crystal & space group & system & method & remark & result \\
\hline
GaGeO$_{3}$ & P$\bar{3}$1m & for T = 600 K & r²SCAN & - & lattice thermal conductivity along the a axis within a single 100 nm grain 7.9 W m-1 K-1; b-axis lattice thermal conductivity of a single 100 nm grain 7.9 W m-1 K-1; lattice thermal conductivity κ$_{L}$ of an individual 100 nm crystallite along the c axis 3.6 W m-1 K-1 \\
C$_{14}$H$_{20}$Cl$_{2}$N$_{2}$Na$_{2}$O$_{7}$S$_{2}$ & C2 & - & r²SCAN and r²SCAN+rVV10 & signs depend on the cell's orientation & Pockels coefficient r$_{43}$ -0.71 pm/V; Pockels coefficient r$_{32}$ -0.42 pm/V; Pockels coefficient r$_{41}$ 0.38 pm/V; Pockels coefficient r$_{22}$ 0.13 pm/V; Pockels coefficient r$_{61}$ -0.06 pm/V; Pockels coefficient r$_{63}$ 0.05 pm/V \\
YNiSi$_{3}$ & Cmmm & - & r²SCAN & without LO-TO splitting & highest phonon wavenumber at q = 0 (without LO–TO splitting) 483 1/cm \\
Zn$_{4}$MnTe$_{4}$Se & I$\bar{4}$ & - & r²SCAN+rVV10 and PBEsol+U & - & ε(0) 10.9 \\
Ca$_{2}$AsPO$_{7}$ & Cm & p-type conduction & HSE06 + spin-orbit coupling & - & S at carrier concentration 1e+18 cm⁻³ and T = 600 K 760 uV/K; S at carrier concentration 1e+19 cm⁻³ and T = 600 K 562 uV/K; S at carrier concentration 1e+20 cm⁻³ and T = 600 K 364 uV/K; S at carrier concentration 1e+21 cm⁻³ and T = 600 K 170 uV/K \\
La$_{3}$WO$_{7}$ & P2$_{1}$/m & - & r²SCAN+U & - & shortest W–O bond length 1.92 Å; shortest La–O bond length 2.32 Å \\
Fe3O2(PO4)2 & P21/c & - & r²SCAN+U & - & mean onsite force constant of the iron atoms 285 N/m; mean onsite force constant of the phosphorus atoms 956 N/m; mean onsite force constant of the oxygen atoms 314 N/m \\
Bi$_{2}$Ge$_{3}$S$_{6}$ & C2/m & CB electrons & HSE06 + spin-orbit coupling & - & S at carrier concentration 1e+18 cm⁻³ and T = 300 K -340 uV/K; S at carrier concentration 1e+19 cm⁻³ and T = 300 K -160 uV/K; S at carrier concentration 1e+20 cm⁻³ and T = 300 K -35 uV/K; S at carrier concentration 1e+21 cm⁻³ and T = 300 K -29 uV/K \\
SrIn & Fdd2 & - & HSE06 + spin-orbit coupling & - & intrinsic electron or hole concentration at 300 K 1.4e+20 cm^-3; intrinsic electron or hole concentration at 600 K 2e+20 cm^-3; intrinsic electron or hole concentration at 900 K 3.1e+20 cm^-3 \\
MgRh$_{4}$Zn$_{2}$Si & P4/mmm & - & r²SCAN & - & ħω_p,a 5.8 eV; ω$_{p}$ (E ∥ c) 5.5 eV \\
AuOF & R$\bar{3}$ & for T = 300 K & r²SCAN & - & phonon frequency below which 50% of the heat is carried 24 1/cm; phonon frequency below which 90% of the heat is carried 62 1/cm \\
CrZrTaO6 & P42nm & - & r²SCAN+U & - & phonon cutoff frequency 830 1/cm; DOS-weighted average phonon frequency ω$_{av}$ 379 1/cm; Debye temperature from the mean phonon frequency 726 K; widest phononic band gap 36 1/cm; energy of zero-point lattice vibrations 70.4 meV per atom; constant-volume specific heat capacity at 298 K 0.399 J/g·K \\
cubic CsK$_{2}$Sb & - & - & r²SCAN+rVV10 & - & vib. free energy (50 K) 12 meV per atom; vib. free energy (100 K) 2 meV per atom; vib. free energy (200 K) -34 meV per atom; vib. free energy (298 K) -83 meV per atom; vib. free energy (600 K) -276 meV per atom; vib. free energy (1000 K) -592 meV per atom \\
C$_{12}$H$_{14}$O$_{16}$Zn$_{3}$ & P$\bar{1}$ & p-type conduction & r²SCAN + spin-orbit coupling & The holes are so heavy that they may hop rather than move in bands, which the calculation assumes & S at carrier concentration 1e+18 cm⁻³ and T = 600 K 733 uV/K; S at carrier concentration 1e+19 cm⁻³ and T = 600 K 535 uV/K; S at carrier concentration 1e+20 cm⁻³ and T = 600 K 335 uV/K; S at carrier concentration 1e+21 cm⁻³ and T = 600 K 120 uV/K \\
HfCoAs & Pnma & - & HSE06 + spin-orbit coupling & - & thermopower of the undoped material at 300 K assuming DOS-proportional scattering -14 uV/K; thermopower of the undoped material at 600 K assuming DOS-proportional scattering -43 uV/K; thermopower of the undoped material at 900 K assuming DOS-proportional scattering -50 uV/K \\
Hg3BeTe4 & I-42m & - & r²SCAN & - & phonon-induced slope of E$_{g}$(T) at 300 K without thermal expansion 0.18 meV/K; zero-point vibrational correction to the bandgap without lattice expansion -17 meV; fixed-lattice el-ph ΔE$_{g}$(300 K) including ZPR 39 meV \\
Ba$_{2}$LaWO$_{6}$ & C2/m & - & r²SCAN+U & - & barium phonon band centre 92 1/cm; lanthanum phonon band centre 149 1/cm; tungsten phonon band centre 179 1/cm; oxygen phonon band centre 350 1/cm \\
SrCl$_{2}$·2H$_{2}$O & C2/c & CB electrons & r²SCAN + spin-orbit coupling & - & S at carrier concentration 1e+18 cm⁻³ and T = 300 K -378 uV/K; S at carrier concentration 1e+19 cm⁻³ and T = 300 K -190 uV/K; S at carrier concentration 1e+20 cm⁻³ and T = 300 K -57 uV/K \\
Gd$_{3}$Bi$_{5}$O$_{12}$ & I$\bar{4}$3m & - & r²SCAN and HSE06 & - & largest longitudinal piezoelectric stress constant 0.23 C m⁻²; largest longitudinal piezoelectric charge coefficient 3.3 pC/N; largest shear piezoelectric modulus d 5.7 pC/N; abs(d$_{h}$) 0.0 pC/N; longitudinal piezoelectric g constant maximised over direction 20.0 mV m/N; square of the maximum thickness-mode electromechanical coupling factor 0.3 % \\
CaMg$_{2}$WN$_{4}$ & Pmn2$_{1}$ & - & r²SCAN & - & maximum thickness-shear electromechanical coupling coefficient k² 13.9 %; largest effective transverse piezoelectric coefficient of a clamped film 1.35 C m⁻²; highest piezoelectric harvester figure of merit 17.6 GPa \\
CaCr$_{2}$Se$_{4}$ & P2/m & - & r²SCAN & - & root-mean-square displacement of Ca along one axis at 0 K 0.054 Å; root-mean-square displacement of Cr along one axis at 0 K 0.042 Å; root-mean-square displacement of Se along one axis at 0 K 0.041 Å \\
CuCr(PO$_{4}$)$_{2}$ & P2$_{1}$/m & for T = 300 K & r²SCAN+U & - & κ$_{L}$ 8.1 W m-1 K-1; lattice thermal conductivity without isotope scattering 8.2 W m-1 K-1; lattice thermal conductivity including grain-boundary scattering (100 nm grains) 5.1 W m-1 K-1; lattice thermal diffusivity 3.2 mm²/s; constant-volume volumetric heat capacity ρc_v 2.56 MJ/(m³ K); heat-capacity-weighted anharmonic linewidth (% of frequency) 1.3 \\
LaInTeO$_{6}$ & P$\bar{3}$1c & CB electrons & r²SCAN + spin-orbit coupling & - & max. power factor/τ (T = 300 K) 2.8 ×10¹⁰ W/(m K² s); max. power factor/τ (T = 600 K) 7.9 ×10¹⁰ W/(m K² s); max. power factor/τ (T = 900 K) 13 ×10¹⁰ W/(m K² s) \\
Zn$_{2}$MnWN$_{4}$ & I$\bar{4}$2m & - & r²SCAN and HSE06 & - & C11 209 GPa; C12 123 GPa; C13 128 GPa; C33 207 GPa; C44 77.5 GPa; C66 78.8 GPa \\
Mg$_{2}$CoNb$_{2}$O$_{8}$ & C2/c & - & r²SCAN+U & - & phonon cutoff frequency 861 1/cm; DOS-weighted average phonon frequency ω$_{av}$ 381 1/cm; Debye temperature from the mean phonon frequency 731 K; widest phononic band gap 0 1/cm; energy of zero-point lattice vibrations 70.9 meV per atom; constant-volume specific heat capacity at 298 K 0.574 J/g·K \\
Ba$_{3}$FeSbO$_{7}$ & I4mm & - & r²SCAN+U and HSE06 & - & ε$_{inf}$ 4.19; ionic part of the relative permittivity 13.6; refractive index (RI) 2.05; double refraction 0.061; below-gap reflectance 0.118; α$_{e}$ 22.3 Å³ per formula unit \\
ZnP$_{2}$ & Pna2$_{1}$ & - & r²SCAN & - & C44 66.7 GPa; C55 49.2 GPa; C66 48.8 GPa \\
Ca$_{2}$BiO$_{2}$(AsO$_{4}$) & Cmc2$_{1}$ & - & r²SCAN & - & NLO coefficient d$_{powder}$ 0.56 pm/V; max. d$_{SHG}$ (all polarizations parallel) 0.84 pm/V; Miller's ratio 0.034 pm/V \\
K3MoO3(PO4) & C2/m & holes & r²SCAN + spin-orbit coupling & The holes are so heavy that they may hop rather than move in bands, which the calculation assumes & max. power factor/τ (T = 300 K) 1.8 ×10¹⁰ W/(m K² s); max. power factor/τ (T = 600 K) 1.2 ×10¹⁰ W/(m K² s); max. power factor/τ (T = 900 K) 1.2 ×10¹⁰ W/(m K² s) \\
Rb2PdH4 & P42/mnm & - & r²SCAN & - & root-mean-square displacement of Rb along one axis at 0 K 0.058 Å; root-mean-square displacement of Pd along one axis at 0 K 0.049 Å; root-mean-square displacement of H along one axis at 0 K 0.156 Å \\
Ca$_{6}$RuO$_{8}$ & Fm$\bar{3}$m & - & PBEsol+U & - & ε$_{inf}$ 4.04; ionic part of the relative permittivity 8.32; refractive index (RI) 2.01; double refraction 0.000; below-gap reflectance 0.113; α$_{e}$ 24.8 Å³ per formula unit \\
Na3TlO2 & Pnma & - & r²SCAN & - & sodium phonon band centre 194 1/cm; thallium phonon band centre 84 1/cm; oxygen phonon band centre 307 1/cm \\